Calculated properties

(1-11) Sr4La2Bi2Mg3NiTa4O24 surface in P-1, No. 2, against: InP / band alignment (HSE06, as a correction to r2SCAN) (remark: from the mean of two faces 1.3 eV apart; about 1.0 eV more on a face of like energy) / HSE06 conduction band offset relative to InP 3.09 eV
m-LaVO4 / derived from the study of a defect (r2SCAN, against HSE06's band edges), and from the study of self-trapping (r2SCAN, with the carrier's self-interaction removed) / hole-to-proton replacement energy -1.87 eV
CsNb2Ge2As2 in I4/mmm, No. 139 / r2SCAN+rVV10 / area-averaged γ of the equilibrium crystal shape (ECS) 0.65 J/m2 / proportion of the equilibrium particle surface occupied by the dominant facet type 50 % / flatness of the equilibrium crystal habit 2.28 / equilibrium crystal shape (ECS) elongation 1 / sphericity of the Wulff shape 0.81 / energy of formation of a 5 nm nanocrystal -0.374 eV/atom
TiGeVO6 in P42nm / r2SCAN+U / net spin moment 0.00 μ_B/atom
Ta4FeCo3Ge4 in P-43m, No. 215 / r2SCAN meta-GGA / E_f -0.38 eV/atom
Ac2Te3O12 in P2_1/c, No. 14 / HSE06 hybrid DFT / E_f -1.72 eV/atom
RaSiO3 in C2/c, No. 15, N_O / r2SCAN, against HSE06's band edges / deepest defect level measured from the nearest band edge 2.37 eV / defect-related photoluminescence (PL) peak energy 2.21 eV / classical energy barrier to non-radiative capture at the defect 1.05 eV
MgScHfN3 in Imm2 / HSE06 hybrid DFT / calculated electronic band gap 1.49 eV
La5RhTe4 in P4/nmm, No. 129 / r2SCAN+rVV10 / volumetric mass density 6.66 g/cm³ / decomposition energy (negative if stable) 40 meV/atom / cohesive energy 5.29 eV/atom / electronic density of states at the Fermi level N(EF) 0.60 per eV per atom
K2Si4O9 in P6_3/m, No. 176 / HSE06 hybrid DFT / calculated min. direct gap 7.07 eV
MoCr2C2 in Cmcm, No. 63 / r2SCAN meta-GGA / maximum on-site magnetic moment 1.97 Bohr magnetons / magnetization 0.00 T / spin polarization ratio at the Fermi energy (absolute value) 0.00 % / min(E_non-FM) − EFM -110 meV per magnetic atom
(001) V10Re3Fe3Sb2 surface in I4/mmm, No. 139 / r2SCAN meta-GGA (remark: on (001), next to V) / r²SCAN barrier height Eb for dissociative chemisorption of gaseous H2 1.2 eV / r2SCAN H2* dissociation barrier 1.47 eV / r2SCAN TS energy for H2 dissociation relative to the gas-phase molecule and clean surface 1.20 eV / EFS(H2 dissociation, adjacent fragments, r²SCAN) 0.93 eV
ZrPtAu2 in Pmmn, (010) surface / r2SCAN meta-GGA / γ_surf 1.41 J/m2
(201) NaBa3Cu2Se3F3 surface in Pmmn, No. 59 / r2SCAN meta-GGA / γ_surf 0.44 J/m2
Hg3Zn3Se4S2 in I-42d, No. 122 / G0W0 with spin-orbit coupling / calculated electronic band gap 1.20 eV
Rh3Ge2 in P-3m1, (01-11) surface / r2SCAN meta-GGA / vacuum work function 4.75 eV
ZrPd2 in I4/mmm, No. 139 / r2SCAN meta-GGA / bulk modulus B 161 GPa
SrLaSiO3N in Pnma, No. 62 / SCAN / calculated electronic band gap 3.53 eV
CsRbInAlSe4 in P4/nbm, No. 125 / r2SCAN+rVV10 / volumetric mass density 4.67 g/cm³ / decomposition energy (negative if stable) 40 meV/atom / cohesive energy 3.57 eV/atom
Hf2ReRh in Fm-3m / r2SCAN meta-GGA / volume per atom 17.2 Å^3/atom
NiPtGe2 in Pmn21, (001) surface / RPBE / RPBE adsorption energy of H -0.04 eV / ΔE_ads(CH3) at the RPBE level 0.37 eV / RPBE-calculated ΔE_ads(H) − ΔE_ads(CH3) -0.41 eV
Ag2Al3C in P-3m1, No. 164 / r2SCAN meta-GGA / volumetric mass density 5.83 g/cm³ / decomposition energy (negative if stable) 119 meV/atom / cohesive energy 4.02 eV/atom / electronic density of states at the Fermi level N(EF) 0.25 per eV per atom
Ba12CoMo11O48 in C2, element: O, face: (0 1 0) / r2SCAN+U / formation energy of a surface O vacancy -0.56 eV
MgCuGaSn3As6 in P21 / r2SCAN meta-GGA / shear modulus 23 GPa / E 62 GPa
PbTiO3 in Fd-3m / r2SCAN+U / calculated electronic band gap 0.00 eV
Cu8Cd7PdAl8S24 in Cm / r2SCANh / net spin moment 0.00 μ_B/atom
GeTe in P2_13, No. 198 / r2SCAN meta-GGA / volumetric mass density 5.84 g/cm³ / decomposition energy (negative if stable) 56 meV/atom / cohesive energy 3.08 eV/atom; vs measured: GeTe (R3m): density = 6.14 g/cm³, cohesive energy = 3.05 eV per atom (heats of formation)
Nb4Ni14TlSb2 in I4/mmm / r2SCAN meta-GGA / shear modulus 42 GPa / E 110 GPa
SnGeO4 in Cmmm / r2SCAN meta-GGA / net spin moment 0.00 μ_B/atom
(114) Cu2NiSi surface in I-4m2, No. 119, NSP calculation / r2SCAN meta-GGA / vacuum work function 4.84 eV
NiRhO3 in R3c, No. 161 / r2SCAN meta-GGA / decomposition energy (negative if stable) 24 meV/atom / electronic density of states at the Fermi level N(EF) 0.20 per eV per atom
(100) Sc5Pt2In4 surface in Pbam, No. 55 / r2SCAN meta-GGA / vacuum work function 3.64 eV